compound  symmetry  system  functional  calculated energy gap [eV]  expt.
A15 V3Sn  Pm-3n  -1.5% biaxial strain in the (111) plane, other dimensions held  HSE12s  0.00  unstrained V3Sn (A15, Pm-3n): band gap 0 eV (a metal, no gap)
thortveitite-type Y2Si2O7  -  at 3 GPa  r2SCAN0  7.73  -
KCo2Se2  I4/mmm  -  PBEsol+SOC  0.00  -
ordered CsCaP0.5As0.5  P21/m  -  DFT-PBEsol  1.58  -